DFT results

We ran RPBE//rev-vdW-DF2 on the reaction Al(CH3)Br* → AlBr* + CH3* on Mo(111) (remark: this method puts whole depositions too far uphill) and found that its reaction energy relative to isolated adsorbed species, without coadsorbate interactions is 0.00 eV.

When a C atom (bonded to 3 H and Si; one of 2 alike) of intact adsorbed SiMe2(NMe2)2 on hydroxylated m-HfO2(-111) with terminal and bridging OH coverages of 2.3 and 2.3 nm⁻² (0.76 nm⁻² coverage) is calculated with r2SCAN ΔSCF on r2SCAN+rVV10 geometries (remark: its lab check passed, but had no case like this), the EB(C 1s) (adsorbate-free surface E_vac = 0, calibrated to one experimental line) is 289.43 eV.

We ran CCSD(T)//PBE0-D3(BJ) on the gas-phase reaction AlMe2(O2CH) → AlHMe2 + CO2 (remark: not checked against measurements) and found that its ΔH‡ (298 K), one step is 190.8 kJ/mol.

We ran r2SCAN+rVV10 on monoclinic (P21/c) Hf0.5Zr0.5O2 with Al on 12.5% of the cation sites and Nb on 12.5% of the cation sites (stress-free, one quasi-random Hf12Zr12Al4Nb4O64 cell) (remark: not checked against measurements) and found that its shortest pseudocubic lattice parameter is 5.052 angstrom, its median of the three pseudocubic lattice parameters is 5.080 angstrom and its longest cell edge in the pseudocubic setting is 5.295 angstrom.

We ran rev-vdW-DF2 on RhSi(011) surface [Pnma, #62] (outer planes as cut: Rh2/Si2/Si2/Rh2 at depths of 0.0/0.7/1.8/2.5 Å, axes: 5.6 × 3.1 × 6.4 Å) (remark: not checked against measurements) and found that its E_vac − EF is 4.65 eV.

When aqueous [TiO(C2H6O7P2)(H2O)3] (distorted octahedral, singlet, ligand bound by 2 phosphoryl O, protonated at alcohol O and phosphoryl O ×2; ligand, in any protonation state: 1-hydroxyethane-1,1-diphosphonate) is calculated with ωB97M-V/SMD//B3LYP-D4 with no outer waters, the intrinsic atomic orbital partial charge on titanium is 1.39 e, the intrinsic atomic orbital charge on the 1-hydroxyethane-1,1-diphosphonate ligand is -1.24 e, the intrinsic atomic orbital (IAO) partial charge of the oxo ligand is -0.63 e, the average net charge per water ligand from IAO population analysis is 0.16 e and the maximum hydrogen IAO charge is 0.450 e.

When Re_La in hexagonal La2O3 (μi = μi(pure element) for every species) is calculated with HSE06 (remark: a hybrid suits this metal reservoir poorly; not checked against measurements), the defect formation energy at mid-gap is 6.73 eV, the lowest-formation-energy charge state at midgap is 2 e, the defect formation energy at the valence band maximum (q = +4) is -2.80 eV, the defect formation energy at the valence band maximum (q = +3) is -1.06 eV, the defect formation energy at the valence band maximum (q = +2) is 1.45 eV and the defect formation energy at the valence band maximum (q = 0) is 7.77 eV.

We ran PBEsol on HSE06 geometries on the B_Si–F_i pair in quartz (SiO2) [P3221, #154] (charge -1, spin 1/2, about C1 symmetry, nucleus: O with 2 Si at 1.66 to 1.84 Å, part of the defect and with the most spin) (remark: the sign means little, as η is near 1) and found that its electric quadrupole interaction constant eQV_zz/h of O-17 is -7.19 MHz.

We ran r2SCAN on ordinary-density a-SiO2 from a bond-switching model, with one extra Na atom (Fermi level at the middle of the band gap) (remark: not checked against measurements; the glass is a bond-switching model) and found that its energetically favored charge state is 1 e.

We ran r2SCAN on polar orthorhombic (Pca21) HfO2 with Gd on 6.25% of the cation sites and F on 3.12% of the anion sites (stress-free, one quasi-random Hf30Gd2O62F2 cell, single domain, axis 1 the long one and 3 along the polarization as counted from fluorite) (remark: not checked against measurements) and found that its stiffness coefficient C44 is 91 GPa, its stiffness coefficient C55 is 85 GPa and its stiffness coefficient C66 is 126 GPa.

When SiMe2(NMe2)2 adsorbed on bare α-Al2O3(0001) (intact molecule, surface coverage 0.73 nm^-2) is calculated with RPBE-D3//r2SCAN+rVV10 (remark: not checked against measurements; at best metastable, as a reacted form is lower in r2SCAN+rVV10), the Ead (negative values indicate attraction to the surface) is -2.33 eV.

When the gas-phase reaction InBr3(C2H4) → InBr3 + C2H4 is calculated with a collision-limit estimate on CCSD(T)//PBE0-D3(BJ) (remark: not checked against measurements), the maximum possible log10 k∞ at 200 °C, k∞ in s⁻¹ is 11.5, the maximum possible log10 k∞ at 300 °C, k∞ in s⁻¹ is 12.4 and the maximum possible log10 k∞ at 400 °C, k∞ in s⁻¹ is 13.1.